First-principles data

PET-OMAD-S (machine-learned potential) predicts that HfZr$_4$CN$_4$ (Imm2, orthorhombic) has an incompressibility of 234 GPa.

DFT-PBEsol gives ZrTeSe (Cm, monoclinic) an incompressibility of 74 GPa.

SevenNet-0 (machine-learned potential) gives CaY2AlO (P4/mmm) an incompressibility of 84 GPa.

DFT-PBEsol predicts that Ag$_4$Cl$_2$IBr (I$\bar{4}$, tetragonal) has an incompressibility of 37 GPa.